Simulation summary

According to rev-vdW-DF2, RuOF2 on the (0001) surface of ruthenium (remark: some starts fell apart, so it may be short-lived) has a shortest Ru-Ru bond length at the adsorbate/surface interface of 2.33 angstrom, a shortest adsorbate-to-substrate F–Ru bond distance of 2.13 angstrom, a shortest adsorbate-to-substrate O–Ru bond distance of 2.04 angstrom, a maximum Ru–F bond distance in the adsorbate of 2.06 angstrom and a d(Ru–O) in the adsorbate of 1.97 angstrom.